amorphous Ta36Si14N50 with one Ta atom replaced by Zn, averaged over sites
functional: PBEsol on r²SCAN geometries
remark: not checked against measurements; a learned potential made the glass; only 1 site gave a value
energy of substitution with Zn and Ta chemical potentials taken from the bulk elements: 1.77 eV

amorphous Ta2N with one Ta atom replaced by Ag, averaged over sites
functional: DFT-r2SCAN
remark: not checked against measurements; a learned potential made the glass
energy of substitution with Ag and Ta chemical potentials taken from the bulk elements: 2.52 eV